Task: estimate the PET-OMat-S (machine-learned potential) result for Ni2Pd2Si (space group Cmm2) ((2+2) SL).
Answer: polycrystalline shear modulus in the Voigt-Reuss-Hill approximation 51.42 GPa, VRH-averaged elastic modulus E 139.6 GPa, ν (Hill average) 0.357, speed of sound (longitudinal, polycrystalline) 5.164 km/s, polycrystalline transverse sound velocity 2.434 km/s and θD from the mean sound velocity 340.8 K

Q: What does PET-MAD-S 1.6 (machine-learned potential) give for BaSrHgSn (space group P4/mmm) ((1+1) SL)?
A: The polycrystalline shear modulus in the Voigt-Reuss-Hill approximation is 27.80 GPa, the VRH-averaged elastic modulus E is 66.50 GPa, the C11 is 80.43 GPa, the C12 is 14.54 GPa, the C13 is 15.63 GPa and the C33 is 75.75 GPa.

Q: What does PET-OMat-S (machine-learned potential) give for HfNi4Ag (space group F-43m)?
A: The polycrystalline shear modulus in the Voigt-Reuss-Hill approximation is 85.08 GPa, the VRH-averaged elastic modulus E is 219.8 GPa, the C11 is 270.1 GPa, the C12 is 128.9 GPa, the C44 is 96.38 GPa and the highest Γ-point phonon frequency of the simulation cell is 362.4 cm⁻¹.

Q: What does Stillinger-Weber (force field) give for ZnCdSe2 (space group R3m) (2 + 2 superlattice)?
A: The polycrystalline shear modulus in the Voigt-Reuss-Hill approximation is 29.99 GPa, the VRH-averaged elastic modulus E is 77.16 GPa, the ν (Hill average) is 0.286, the speed of sound (longitudinal, polycrystalline) is 4.247 km/s, the polycrystalline transverse sound velocity is 2.323 km/s and the θD from the mean sound velocity is 263.5 K.

Task: estimate the PET-OMat-S (machine-learned potential) result for TiCoPdIn (space group P4/nmm).
Answer: polycrystalline shear modulus in the Voigt-Reuss-Hill approximation 44.46 GPa, VRH-averaged elastic modulus E 120.5 GPa, C11 176.8 GPa, C12 97.12 GPa, C13 136.4 GPa and C33 181.5 GPa

Task: estimate the PET-MAD-S 1.6 (machine-learned potential) result for Zr2SiGe (space group Pmc2_1) ((1+1) SL).
Answer: polycrystalline shear modulus in the Voigt-Reuss-Hill approximation 76.37 GPa, VRH-averaged elastic modulus E 189.5 GPa, highest Γ-point phonon frequency of the simulation cell 332.8 cm⁻¹, ν (Hill average) 0.240, speed of sound (longitudinal, polycrystalline) 5.891 km/s and polycrystalline transverse sound velocity 3.444 km/s

Task: estimate the EAM (force field) result for TaPdPtNi (space group P4/mmm) ((2+2) SL) (remark: doubtful: it relaxed to a cell whose proportions differ from the given one's by over 8%).
Answer: polycrystalline shear modulus in the Voigt-Reuss-Hill approximation 42.58 GPa, VRH-averaged elastic modulus E 119.6 GPa and ν (Hill average) 0.405

Q: What does GGA-PBEsol give for CdAs2 (space group I4_122)?
A: The polycrystalline shear modulus in the Voigt-Reuss-Hill approximation is 20.33 GPa, the VRH-averaged elastic modulus E is 53.03 GPa, the C11 is 50.88 GPa, the C12 is 38.74 GPa, the C13 is 37.00 GPa and the C33 is 91.16 GPa.

Task: estimate the SevenNet-0+D3(BJ) (machine-learned potential) result for AgGaSeS (space group P-4m2) ((2+2) SL).
Answer: polycrystalline shear modulus in the Voigt-Reuss-Hill approximation 14.56 GPa, VRH-averaged elastic modulus E 40.39 GPa, C11 88.07 GPa, C12 32.17 GPa, C13 53.40 GPa and C33 87.58 GPa

Q: What does PET-OMat-S (machine-learned potential) give for TaMoCoRh (space group Pmmm)?
A: The polycrystalline shear modulus in the Voigt-Reuss-Hill approximation is 83.22 GPa, the VRH-averaged elastic modulus E is 223.0 GPa, the highest Γ-point phonon frequency of the simulation cell is 235.0 cm⁻¹, the ν (Hill average) is 0.340, the speed of sound (longitudinal, polycrystalline) is 5.217 km/s and the polycrystalline transverse sound velocity is 2.570 km/s.

Task: estimate the PET-OMat-S (machine-learned potential) result for Mo3W3Si2 (space group R32) ((1+1) SL).
Answer: polycrystalline shear modulus in the Voigt-Reuss-Hill approximation 147.9 GPa, VRH-averaged elastic modulus E 374.0 GPa, highest Γ-point phonon frequency of the simulation cell 319.8 cm⁻¹, ν (Hill average) 0.264, speed of sound (longitudinal, polycrystalline) 6.096 km/s and polycrystalline transverse sound velocity 3.450 km/s

Q: What does MACE-MPA-0 (machine-learned potential) give for LiHg2InSe2S2 (space group P-4) ((2+2) SL)?
A: The polycrystalline shear modulus in the Voigt-Reuss-Hill approximation is 15.13 GPa, the VRH-averaged elastic modulus E is 39.85 GPa, the ν (Hill average) is 0.317, the speed of sound (longitudinal, polycrystalline) is 3.133 km/s, the polycrystalline transverse sound velocity is 1.621 km/s and the θD from the mean sound velocity is 180.4 K.

Task: estimate the PET-OMat-S (machine-learned potential) result for Co2Ni3Pt3Al4 (space group Pm) ((1+1) SL).
Answer: polycrystalline shear modulus in the Voigt-Reuss-Hill approximation 69.84 GPa, VRH-averaged elastic modulus E 184.1 GPa, ν (Hill average) 0.318, speed of sound (longitudinal, polycrystalline) 4.997 km/s, polycrystalline transverse sound velocity 2.582 km/s and θD from the mean sound velocity 365.6 K

Task: estimate the MACE-MPA-0 (machine-learned potential) result for LaGaTe2 (space group Pmn2_1).
Answer: polycrystalline shear modulus in the Voigt-Reuss-Hill approximation 22.83 GPa, VRH-averaged elastic modulus E 58.24 GPa, highest Γ-point phonon frequency of the simulation cell 165.2 cm⁻¹, ν (Hill average) 0.275, speed of sound (longitudinal, polycrystalline) 3.388 km/s and polycrystalline transverse sound velocity 1.887 km/s

Q: What does SevenNet-l3i5 (machine-learned potential) give for Mn2Mo2Fe (space group P4/m) ((1+1) SL)?
A: The polycrystalline shear modulus in the Voigt-Reuss-Hill approximation is 104.8 GPa, the VRH-averaged elastic modulus E is 271.4 GPa, the ν (Hill average) is 0.295, the speed of sound (longitudinal, polycrystalline) is 6.211 km/s, the polycrystalline transverse sound velocity is 3.351 km/s and the θD from the mean sound velocity is 477.0 K.

Q: What does MACE-MPA-0 (machine-learned potential) give for PtRhCo8 (space group P2_1/m) ((2+2) SL)?
A: The polycrystalline shear modulus in the Voigt-Reuss-Hill approximation is 105.8 GPa, the VRH-averaged elastic modulus E is 271.6 GPa, the ν (Hill average) is 0.283, the speed of sound (longitudinal, polycrystalline) is 5.712 km/s, the polycrystalline transverse sound velocity is 3.140 km/s and the θD from the mean sound velocity is 456.4 K.